DFT results

1. orthorhombic Zn2NCl(100) (space group Pna21, No. 33), t_film = 9.1 Å: GGA-PBE electron affinity χ 3.84 eV
2. orthorhombic InGa2P3(010) (space group Imm2, No. 44), t_film = 11.8 Å: HSE06@PBE electron affinity χ 4.18 eV
3. In2GaAs3 (space group Imm2), (010) surface, 12.6 Å film: DFT-LDA electron affinity χ 4.36 eV
4. rhombohedral Bi2Te2S (space group R-3m, No. 166), 2D sheet, 1 monolayer: r²SCAN electron affinity χ 4.35 eV
5. CaMgSi (space group Pnma), (010) surface, 11.0 Å film: GGA-PBE electron affinity χ 2.86 eV
6. orthorhombic InGaP2(100) (space group Pmn21, No. 31), t_film = 4.0 Å: GGA-PBEsol electron affinity χ 3.76 eV
7. trigonal HfZr2S6(11-20) (space group P-3m1, No. 164), t_film = 9.3 Å: DFT-LDA electron affinity χ 5.01 eV
8. rhombohedral InGaSe2 (space group R3m, No. 160), 2D sheet, 2-layer: PBE+D3(BJ) (remark: doubtful) electron affinity χ 4.73 eV
9. trigonal InGaNAs(11-20) (space group P3m1, No. 156), t_film = 3.7 Å: optB86b-vdW electron affinity χ 3.73 eV
10. zinc-blende SnGe(110), H-passivated thin film, t = 8.8 Å: GGA-PBE electron affinity χ 3.97 eV
11. rhombohedral In2TeSe (space group R3m, No. 160), 2D sheet, 2-layer: r2SCAN+D3(BJ) (remark: doubtful) electron affinity χ 4.64 eV
12. hexagonal InTe (space group P-6m2, No. 187), 2D sheet, 1 monolayer: DFT-LDA electron affinity χ 4.08 eV
13. rhombohedral CdZnO2(11-20) (space group R3m, No. 160), t_film = 5.0 Å: DFT-LDA electron affinity χ 4.93 eV
14. InAlO3 (space group R3c), (11-20) surface, 10.4 Å film: GGA-PBEsol electron affinity χ 4.97 eV
15. BAs (space group P63/mmc), sheet, 1 layer: r²SCAN electron affinity χ 4.12 eV
16. BiSc3Se2Te2S2, 2D sheet: revTPSS (remark: doubtful) electron affinity χ 4.99 eV
17. B1 MgSe(001), t_film = 13.6 Å: HSE06@PBE electron affinity χ 3.14 eV
18. monoclinic GaB2N2As(010) (space group Cm, No. 8), t_film = 9.1 Å: PBE+D3(BJ) (remark: doubtful: the cells may differ in a second way, such as a distortion that only some of them made, so their differences needn't come from the stated change) electron affinity χ 3.82 eV
19. trigonal Pb3SSeTe(11-20) (space group P3m1, No. 156), t_film = 4.3 Å: DFT-LDA electron affinity χ 3.57 eV
20. hexagonal HfS2 (space group P63/mmc, No. 194), 2D sheet, 2-layer: DFT-LDA electron affinity χ 6.22 eV
21. monoclinic SnPtS2Se2 (space group Pm, No. 6), 2D sheet, 2-layer: rev-vdW-DF2 (remark: doubtful) electron affinity χ 4.70 eV
22. MoSe2, neutral selenium antisite on the molybdenum site (Se_{Mo}) in a sheet, 36-atom supercell: HSE electron affinity χ 4.62 eV
23. Si3CGe2 (space group I-4m2), (100) surface, 3.6 Å film: GGA-PBEsol electron affinity χ 4.23 eV
24. SbAsO4, N substituting for O (site 3 of 3) in a sheet, 1 in 16: GGA-PBEsol electron affinity χ 5.84 eV
25. GeP, 2D sheet: GGA-PBEsol electron affinity χ 4.04 eV
26. HT-clinoenstatite MgSiO3(001), t_film = 7.4 Å: HSE06@PBE electron affinity χ 2.40 eV
27. Janus SnSSe (space group P3m1, No. 156), 2D sheet, 1 monolayer: DFT-LDA (remark: doubtful) electron affinity χ 5.40 eV
28. monoclinic AsPTe3 (space group C2/m, No. 12), 2D sheet, 2-layer: PBE+D3(BJ) electron affinity χ 4.04 eV
29. karrooite (MgTi2O5) (space group Cmcm), (001) surface, 5.1 Å film: GGA-PBEsol electron affinity χ 3.39 eV
30. orthorhombic InGaAlAs3(010) (space group Imm2, No. 44), t_film = 4.1 Å: r²SCAN electron affinity χ 3.75 eV
31. rhombohedral Cs2O(11-20) (space group R-3m, No. 166), t_film = 4.3 Å: GGA-PBE electron affinity χ 1.34 eV [lab value: Cs2O (R-3m): electron affinity 0.6 eV]
32. rhombohedral Cd5S4Se(11-20) (space group R3m, No. 160), t_film = 6.2 Å: GGA-PBEsol electron affinity χ 4.13 eV